HgHfPd (space group P4/nmm) / SevenNet-l3i5 (machine-learned potential) / lowest zone-center optical phonon frequency (negative if imaginary): 43.67 cm⁻¹
CuGaPt2 (space group #65) / PET-MAD-S 1.6 (machine-learned potential) / lowest zone-center optical phonon frequency (negative if imaginary): -31.06 cm⁻¹
Cu2MgTe4Zr (space group #121) / PET-OMat-S (machine-learned potential) / lowest zone-center optical phonon frequency (negative if imaginary): 40.67 cm⁻¹
L10 PtV, biaxially strained by +1.5% in the (100) plane / DFT (r2SCAN) / lowest zone-center optical phonon frequency (negative if imaginary): 156.7 cm⁻¹
AuGaTe2 (space group I-42d), on the lattice of AgGaTe2 / PET-MAD-S 1.6 (machine-learned potential) / lowest zone-center optical phonon frequency (negative if imaginary): 10.07 cm⁻¹
Ga2AlB3N2P4 (space group Cm), +1.5% biaxial strain in the (001) plane, other dimensions held / PET-OMAD-S (machine-learned potential) / lowest zone-center optical phonon frequency (negative if imaginary): 98.35 cm⁻¹
Cu7In (space group #225) / DFT-PBEsol / lowest zone-center optical phonon frequency (negative if imaginary): 78.96 cm⁻¹ / electron-phonon interaction constant lambda: 0.193 / electron MFP at room temperature: 22.96 nm
NiPt2Ru3 (space group #123), biaxially strained by -0.75% in the (100) plane / DFT-PBEsol / lowest zone-center optical phonon frequency (negative if imaginary): 91.43 cm⁻¹
AlGa2InSe3Te (space group #8), ε_biax = +1.6% in the (100) plane, all other strains zero / PET-MAD-S 1.6+D3(BJ) (machine-learned potential) / lowest zone-center optical phonon frequency (negative if imaginary): 48.78 cm⁻¹
Rb4SeTe (space group #123) / PET-MAD-S 1.6 (machine-learned potential) / lowest zone-center optical phonon frequency (negative if imaginary): 50.74 cm⁻¹ / Tr(κ_L)/3 at room temperature: 1.524 W/(m K) / phonon thermal conductivity perpendicular to the c-axis at room temperature: 1.596 W/(m K) / c-axis component of the lattice thermal conductivity tensor at room temperature: 1.378 W/(m K) / isotopically pure lattice thermal conductivity κ_pure at room temperature, averaged over x, y and z: 1.530 W/(m K)
ClCs2F3Pd (space group #38) / AM05 / lowest zone-center optical phonon frequency (negative if imaginary): 50.46 cm⁻¹
Hg4SSe3 (space group #38) / Stillinger-Weber (force field) / lowest zone-center optical phonon frequency (negative if imaginary): 19.62 cm⁻¹
MoN2 (molybdenum dinitride) (space group #187), ε_biax = -3% in the (0001) plane, all other strains zero / DFT (r2SCAN) / lowest zone-center optical phonon frequency (negative if imaginary): 612.7 cm⁻¹
As2Sc3Se (space group #71) / MACE-MPA-0 (machine-learned potential) / lowest zone-center optical phonon frequency (negative if imaginary): 100.6 cm⁻¹
FHOZn (space group #62), strained +3% in shear between [100] and [010] / hybrid DFT (HSE06) / lowest zone-center optical phonon frequency (negative if imaginary): 66.09 cm⁻¹
KMg4P3 (space group #123) / PET-MAD-S 1.6+D3(BJ) (machine-learned potential) / lowest zone-center optical phonon frequency (negative if imaginary): 57.16 cm⁻¹
GeO6Se2 (space group #14), biaxially strained by -1% in the (100) plane / DFT (r2SCAN) / lowest zone-center optical phonon frequency (negative if imaginary): 80.84 cm⁻¹ / average electronic part of the relative permittivity: 3.370 / directionally averaged long-wavelength refractive index: 1.836
Cd4HgS4Te (space group Imm2) / DFT-PBEsol / lowest zone-center optical phonon frequency (negative if imaginary): 27.39 cm⁻¹
MgTiN2 (space group Pnma) / DFT-PBEsol / lowest zone-center optical phonon frequency (negative if imaginary): 123.7 cm⁻¹ / Tr(κ_L)/3 at room temperature: 24.16 W/(m K) / isotopically pure lattice thermal conductivity κ_pure at room temperature, averaged over x, y and z: 24.62 W/(m K)
As4Ga2SiZn (space group #121), biaxially strained by +1% in the (100) plane / hybrid DFT (HSE06) / lowest zone-center optical phonon frequency (negative if imaginary): 81.83 cm⁻¹
Al6AsP2Sb3 (space group #156), biaxially strained by -1.5% in the (11-20) plane / DFT-PBEsol / lowest zone-center optical phonon frequency (negative if imaginary): 32.48 cm⁻¹
BaSrCa2O2Te2 (space group P3m1), +1.2% biaxial strain in the (0001) plane / r2SCAN+D4 / lowest zone-center optical phonon frequency (negative if imaginary): 48.83 cm⁻¹ / average electronic part of the relative permittivity: 4.246 / directionally averaged long-wavelength refractive index: 2.061 / signed birefringence (n_ε − n_ω): -0.022
CN2Ta5Zr (space group #156) / DFT-PBEsol / lowest zone-center optical phonon frequency (negative if imaginary): 57.78 cm⁻¹ / 300 K lattice-scattering resistivity in the basal plane: 23.43 μΩ·cm / c-axis ρ_e-ph at room temperature: 15.00 μΩ·cm / electron-phonon interaction constant lambda: 0.388 / electron MFP at room temperature: 8.611 nm
Zr6AuP2 (space group P-62m) / PET-OMat-S (machine-learned potential) / lowest zone-center optical phonon frequency (negative if imaginary): 76.53 cm⁻¹